First-principles data

cyclo[C(CH2CH3)(O)CHCHCHCHCH]_ad + O_ad → cyclo[C(CH2CH3)(O)CCHCHCHCH]_ad + OH_ad on the (321) surface of Mo by optB88-vdW//rev-vdW-DF2 (remark: not checked against measurements) → energy change of the surface reaction, each species adsorbed on its own 0.52 eV
the reaction HCOOH* → HCO* + OH* on Co(0001) by optB88-vdW//rev-vdW-DF2 (remark: not checked against measurements) → energy change of the surface reaction, each species adsorbed on its own -0.36 eV
hydroxylated monoclinic ZrO2(-111), with 4.5 bridging OH per nm², reaction MoCl5 → MoCl4* + Cl*, 1.33 nm² cell by optB88-vdW//r²SCAN+rVV10 (remark: not checked against measurements; other bonds change too) → ΔE_rxn (separated reactants → adsorbed products) -3.31 eV
Si(111), with one H on each top Si atom, etch step (*Si)2Si(OH)2 + H2O2(g) → (*Si)Si(OH)3 + *Si(OH) (H2O2 breaking the Si-Si back bond; once the site has reacted with 1 H2O), 1.15 nm² cell by RPBE//r²SCAN+rVV10 (remark: not checked against measurements) → reaction energy referenced to the separated reactants -3.48 eV
surface reaction CH3NHCH_ads → CH3NHC_ads + H_ads on single-crystal Ru(10-11) by rev-vdW-DF2 (remark: not checked against measurements) → energy change of the surface reaction, each species adsorbed on its own -0.63 eV
splitting of chemisorbed MoO2Br2 into adsorbed MoOBr2 and an oxygen adatom on Si-terminated Mo3Si(110) by rev-vdW-DF2 (remark: this method puts whole depositions too far uphill) → energy change of the surface reaction, each species adsorbed on its own 0.08 eV
clean Pt(111) surface, reaction MoO2Cl2 → MoO2Cl* + Cl* at a full inhibitor layer of aniline (bound by aniline → aniline*; 1.8 per nm²), 1.67 nm² cell by rev-vdW-DF2//r²SCAN+rVV10 (remark: not checked against measurements) → ΔE_rxn (separated reactants → adsorbed products) -1.51 eV
amorphous Al2O3 with 7.2×10¹⁴ OH/cm², reaction O-H* + hexyne → O-(hexyne·H)* (hexyne = 3-hexyne), 1.11 nm² cell by ωB97M-V//r²SCAN+rVV10 (remark: not checked against measurements; includes a surface proton's move; one patch of a glass that a learned potential made; the slab has a lower form) → reaction energy with the products still adsorbed and the surface annealed, referenced to the separated reactants -0.61 eV